the reaction Mo(PhEt)2(g) + 2 chd(g) → Mo(s) + 2 cyclo[C(CHCH2)CHCHCHCHCH](g) + 2 cyclo[CH2CH2CH2CH2CHCH](g), PhEt: ethylbenzene, chd: 1,3-cyclohexadiene | optB88-vdW//rev-vdW-DF2 (remark: this method missed its lab check, putting depositions too far uphill) | reaction energy without zero-point or thermal corrections -1.28 eV | Gibbs free energy change at 200 °C for gaseous reactants and products each at 1 bar -2.19 eV | Gibbs free energy change at 300 °C for gaseous reactants and products each at 1 bar -2.38 eV | Gibbs free energy change at 400 °C for gaseous reactants and products each at 1 bar -2.57 eV
reaction Ru(PhEt)(chd)(g) + 22 O3(g) → Ru(s) + C6H6(g) + 8 CO2(g) + 22 O2(g) + 6 H2O(g), PhEt: ethylbenzene, chd: 1,3-cyclohexadiene | optB88-vdW//rev-vdW-DF2 (remark: this method missed its lab check, putting depositions too far uphill) | reaction energy without zero-point or thermal corrections -76.03 eV | Gibbs free energy change at 200 °C for gaseous reactants and products each at 1 bar -85.49 eV | Gibbs free energy change at 300 °C for gaseous reactants and products each at 1 bar -87.53 eV | Gibbs free energy change at 400 °C for gaseous reactants and products each at 1 bar -89.52 eV
the reaction Rh(acac)3(g) + 9 HCHO(g) → Rh(s) + 9/2 C2H4(g) + 15 CO(g) + 21/2 H2(g), acac: acetylacetonate | optB88-vdW//rev-vdW-DF2 (remark: this method missed its lab check, putting depositions too far uphill) | reaction energy without zero-point or thermal corrections 13.40 eV | Gibbs free energy change at 200 °C for gaseous reactants and products each at 1 bar -2.87 eV | Gibbs free energy change at 300 °C for gaseous reactants and products each at 1 bar -5.70 eV | Gibbs free energy change at 400 °C for gaseous reactants and products each at 1 bar -8.53 eV
reaction Co(iPr-amd)2(g) + AlH(CH3)2(g) → CoAl(s) + 2 CH3CN(g) + 5 C2H4(g) + 2 HCN(g) + 5/2 H2(g) + 2 CH4(g), iPr-amd: N,N'-diisopropylacetamidinate | optB88-vdW//rev-vdW-DF2 (remark: this method missed its lab check, putting depositions too far uphill) | reaction energy without zero-point or thermal corrections 6.65 eV | Gibbs free energy change at 200 °C for gaseous reactants and products each at 1 bar -2.70 eV | Gibbs free energy change at 300 °C for gaseous reactants and products each at 1 bar -4.39 eV | Gibbs free energy change at 400 °C for gaseous reactants and products each at 1 bar -6.07 eV
reaction 3 NbSi2(s) + NbH3Cp2(g) → 4 NbC(s) + 6 SiC(s) + 13/2 H2(g) | optB88-vdW//rev-vdW-DF2 (remark: this method missed its lab check, putting depositions too far uphill) | reaction energy without zero-point or thermal corrections -5.25 eV | Gibbs free energy change at 200 °C for gaseous reactants and products each at 1 bar -9.25 eV | Gibbs free energy change at 300 °C for gaseous reactants and products each at 1 bar -9.82 eV | Gibbs free energy change at 400 °C for gaseous reactants and products each at 1 bar -10.40 eV
reaction Ru(acac)3(g) + 1/3 Si3H8(g) → RuSi(s) + 17/6 CH3CHO(g) + 37/12 C2H4(g) + 19/6 CO(g), acac: acetylacetonate | optB88-vdW//rev-vdW-DF2 (remark: this method missed its lab check, putting depositions too far uphill) | reaction energy without zero-point or thermal corrections 4.89 eV | Gibbs free energy change at 200 °C for gaseous reactants and products each at 1 bar -1.61 eV | Gibbs free energy change at 300 °C for gaseous reactants and products each at 1 bar -2.85 eV | Gibbs free energy change at 400 °C for gaseous reactants and products each at 1 bar -4.08 eV
the reaction 7/2 NiSi(s) + SiH3N(CH3)2(g) → 7/4 Ni2Si(s) + 1/4 Si3N4(s) + 2 SiC(s) + 9/2 H2(g) | RPBE//rev-vdW-DF2 (remark: not checked against measurements) | reaction energy without zero-point or thermal corrections -0.45 eV | Gibbs free energy change at 200 °C for gaseous reactants and products each at 1 bar -2.72 eV | Gibbs free energy change at 300 °C for gaseous reactants and products each at 1 bar -3.05 eV | Gibbs free energy change at 400 °C for gaseous reactants and products each at 1 bar -3.38 eV
reaction Rh(Me-amd)(CO)2(g) + [Al(CH3)2Cl]2(g) + 2 H2(g) → RhAl(s) + Al(Me-amd)Cl2(g) + 2 CO(g) + 4 CH4(g), Me-amd: N,N'-dimethylacetamidinate | rev-vdW-DF2 (remark: this method missed its lab check, putting depositions too far uphill) | reaction energy without zero-point or thermal corrections -3.85 eV | Gibbs free energy change at 200 °C for gaseous reactants and products each at 1 bar -5.39 eV | Gibbs free energy change at 300 °C for gaseous reactants and products each at 1 bar -5.74 eV | Gibbs free energy change at 400 °C for gaseous reactants and products each at 1 bar -6.08 eV
reaction Ir(C2H4)2Cp(g) + 5/2 CH3CH(CH3)OH(g) → Ir(s) + 5/2 CH3C(CH3)O(g) + 9/2 C2H4(g) | optB88-vdW//rev-vdW-DF2 (remark: this method missed its lab check, putting depositions too far uphill) | reaction energy without zero-point or thermal corrections 1.40 eV | Gibbs free energy change at 200 °C for gaseous reactants and products each at 1 bar -1.92 eV | Gibbs free energy change at 300 °C for gaseous reactants and products each at 1 bar -2.54 eV | Gibbs free energy change at 400 °C for gaseous reactants and products each at 1 bar -3.15 eV
net ALD reaction MoBr4(g) + 2 Si2H6(g) → MoSi2(s) + 6 H2(g) + 2 SiBr2(g) | rev-vdW-DF2 (remark: this method missed its lab check, putting depositions too far uphill) | reaction energy without zero-point or thermal corrections -1.65 eV | Gibbs free energy change at 200 °C for gaseous reactants and products each at 1 bar -4.50 eV | Gibbs free energy change at 300 °C for gaseous reactants and products each at 1 bar -5.03 eV | Gibbs free energy change at 400 °C for gaseous reactants and products each at 1 bar -5.56 eV
deposition of NiSi2(s) from Ni(CH2CHCH2)2(g) and 2 SiH2I2(g), releasing 3 C2H2(g), 4 H2(g) and 2 I2(g) | optB88-vdW//rev-vdW-DF2 (remark: this method missed its lab check, putting depositions too far uphill) | reaction energy without zero-point or thermal corrections 7.55 eV | Gibbs free energy change at 200 °C for gaseous reactants and products each at 1 bar 3.22 eV | Gibbs free energy change at 300 °C for gaseous reactants and products each at 1 bar 2.46 eV | Gibbs free energy change at 400 °C for gaseous reactants and products each at 1 bar 1.69 eV